DFT results

compound  case  theory  remark  log10 of the ratio of the uptake rate on Mo(110) to that on SiO$_{2}$ at 150 °C  log10 of the ratio of the uptake rate on Mo(110) to that on SiO$_{2}$ at 250 °C
clean Mo(110) compared with amorphous SiO$_{2}$ with an OH density of 4.1 nm⁻²  initial uptake of triethylaluminium after the inhibitor (dimethylamino)trimethylsilane (100 Pa; a layer with a one-molecule gap in each cell wherever it stays), at 10 Pa precursor  transition-state theory on r2SCAN+rVV10 (no better than guessing on published processes)  this method missed its lab check on sticking probabilities; first steps on ideal surfaces, not a film's selectivity; one patch of a glass that a learned potential made; the slab has a lower form; this approach missed its lab check on selectivity; uptake on Mo(110) may be too high; uptake on SiO2 may be too high  1.7  2.6